{"formula": "MnNi", "sg": "R-3m, No. 166", "xc": "PBE", "enthalpy of formation [eV per atom]": 0.09}
{"formula": "NbP", "sg": "P-6m2", "xc": "PBEsol", "enthalpy of formation [eV per atom]": -1.09}
{"formula": "BiAuSe2", "sg": "P3m1, No. 156", "xc": "PBEsol", "enthalpy of formation [eV per atom]": 0.02}
{"formula": "AlGaInSb3", "sg": "P3m1, No. 156", "xc": "PBEsol", "enthalpy of formation [eV per atom]": -0.06}
{"formula": "Ge2Ga2Te5", "sg": "P-3m1, No. 164", "xc": "LDA", "remark": "doubtful: it includes the strain energy of another functional's geometry", "enthalpy of formation [eV per atom]": -0.12}
{"formula": "HfZrSi2O8", "sg": "Pm", "xc": "PBEsol", "enthalpy of formation [eV per atom]": -3.10}
{"formula": "dibarium nitride", "sg": "R-3m, No. 166", "xc": "TPSS", "remark": "doubtful: it includes the strain energy of another functional's geometry", "enthalpy of formation [eV per atom]": -0.50}
{"formula": "ordered Rb0.5Na0.5O4Br", "sg": "R3m, No. 160", "xc": "MACE-MPA-0+D3(BJ) (machine-learned potential)", "enthalpy of formation [eV per atom]": -0.52}
{"formula": "Sn2Cu2AgNi3", "sg": "Pmm2, No. 25", "xc": "PBE", "enthalpy of formation [eV per atom]": -0.03}
{"formula": "Al2CoCu", "sg": "Fm-3m, No. 225", "xc": "PET-OMat-S (machine-learned potential)", "enthalpy of formation [eV per atom]": -0.37}
{"formula": "ordered Ga0.5Al0.5P", "sg": "Pmc21, No. 26", "xc": "AM05", "remark": "doubtful: it includes the strain energy of another functional's geometry", "enthalpy of formation [eV per atom]": -0.45}
{"formula": "Ta2CuNiAl8", "sg": "P4/mmm", "xc": "SevenNet-l3i5 (machine-learned potential)", "enthalpy of formation [eV per atom]": -0.14}
{"formula": "ZrTiGe2S8", "sg": "Immm", "xc": "PBE", "enthalpy of formation [eV per atom]": -0.65}
{"formula": "BiRbTe2", "sg": "P63/mmc, No. 194", "xc": "WC", "enthalpy of formation [eV per atom]": -0.66}
{"formula": "InBaCsP2", "sg": "P-4m2, No. 115", "xc": "LDA", "remark": "doubtful: it includes the strain energy of another functional's geometry", "enthalpy of formation [eV per atom]": -0.34}
{"formula": "Al2InSbAs2", "sg": "Imm2, No. 44", "xc": "r²SCAN", "enthalpy of formation [eV per atom]": -0.41}
{"formula": "K10N3Cl", "sg": "P-6m2, No. 187", "xc": "PW91", "enthalpy of formation [eV per atom]": -0.01}
{"formula": "ordered ZnS0.5Se0.25Te0.25", "sg": "P3m1, No. 156", "case": "ordering with P3m1 symmetry, 10% of pairs unlike", "xc": "PET-MAD-S 1.6+D3(BJ) (machine-learned potential)", "enthalpy of formation [eV per atom]": -0.83}
{"formula": "NbBiSr2O6", "sg": "Pmm2, No. 25", "xc": "PBE", "remark": "doubtful: it includes the strain energy of another functional's geometry", "enthalpy of formation [eV per atom]": -2.32}
{"formula": "ordered Ta0.2Nb0.8C", "sg": "C2/m, No. 12", "xc": "optB88-vdW", "enthalpy of formation [eV per atom]": -0.69}
{"formula": "TaY2PO8", "sg": "Cm, No. 8", "xc": "LDA", "remark": "doubtful: it includes the strain energy of another functional's geometry", "enthalpy of formation [eV per atom]": -3.33}
{"formula": "ReVS2Te2", "sg": "P-6m2, No. 187", "xc": "PET-OMat-S (machine-learned potential)", "remark": "doubtful: it includes the strain energy of another functional's geometry", "enthalpy of formation [eV per atom]": -0.30}
{"formula": "GaAl3Sr", "sg": "Cmme, No. 67", "xc": "PBE", "enthalpy of formation [eV per atom]": -0.27}
{"formula": "ordered WS0.75Se1.25", "sg": "P3m1, No. 156", "case": "ordering with P3m1 symmetry, 15% of pairs unlike", "xc": "PET-OMAD-S+D3(BJ) (machine-learned potential)", "enthalpy of formation [eV per atom]": -0.74}
{"formula": "HfZr2GeO8", "sg": "Amm2", "xc": "PBE", "enthalpy of formation [eV per atom]": -2.83}
{"formula": "MoReS4", "sg": "P-3m1", "xc": "PBE", "remark": "doubtful: it includes the strain energy of another functional's geometry", "enthalpy of formation [eV per atom]": -0.56}
{"formula": "PtTi3Si4", "sg": "Pm, No. 6", "xc": "PET-OMat-S (machine-learned potential)", "enthalpy of formation [eV per atom]": -0.59}
{"formula": "TiSn3Se8", "sg": "R-3m", "xc": "vdW-DF-cx", "remark": "doubtful: it includes the strain energy of another functional's geometry", "enthalpy of formation [eV per atom]": -0.49}
{"formula": "ordered In0.5Ga0.5P0.5Sb0.5", "sg": "Pmm2, No. 25", "xc": "rSCAN", "remark": "doubtful: it includes the strain energy of another functional's geometry", "enthalpy of formation [eV per atom]": -0.25}
{"formula": "ordered Mg0.5Hg0.5O", "sg": "P3m1, No. 156", "xc": "PBEsol", "enthalpy of formation [eV per atom]": -1.65}
{"formula": "ordered W0.5Mo0.5SeTe", "sg": "P3m1, No. 156", "xc": "PBE+D3(BJ)", "enthalpy of formation [eV per atom]": -0.37}
{"formula": "ordered GaAs0.25Sb0.5P0.25", "sg": "Pm, No. 6", "xc": "PBE", "enthalpy of formation [eV per atom]": -0.21}